Simulation summary

RbMnPuO6 (P312)
functional: r2SCAN+U
net magnetization: 0.4 μB/atom

Sc<sub>3</sub>Au<sub>2</sub> (P4/mbm)
functional: r2SCAN
net magnetization: 0.0 μB/atom

V(PO<sub>4</sub>)(OH) (P-1)
functional: r2SCAN+U
net magnetization: 0.1 μB/atom

MnNi<sub>2</sub>CuN (P4/mmm)
functional: r2SCAN
net magnetization: 0.0 μB/atom

YCoIrGe<sub>2</sub> (I-4m2)
functional: r2SCAN
net magnetization: 0.0 μB/atom

K<sub>3</sub>GdP<sub>2</sub>S<sub>8</sub> (P2<sub>1</sub>)
functional: r2SCAN+rVV10
net magnetization: 0.5 μB/atom

Fr2UTe3O12 (R-3m, No. 166)
functional: r2SCAN
net magnetization: 0.0 μB/atom

MnAu<sub>2</sub>F<sub>8</sub> (P-1)
functional: r2SCAN+U+rVV10
net magnetization: 0.0 μB/atom

Mo2Fe3Ge (R-3m)
functional: r2SCAN
net magnetization: 1.3 μB/atom

Li<sub>8</sub>RhO<sub>6</sub> (R-3)
functional: r2SCAN
net magnetization: 0.0 μB/atom

CrPd<sub>12</sub>Pt<sub>3</sub> (P4/mmm)
functional: r2SCAN
net magnetization: 0.0 μB/atom

RbCrIO<sub>6</sub> (C2)
functional: r2SCAN
net magnetization: 0.0 μB/atom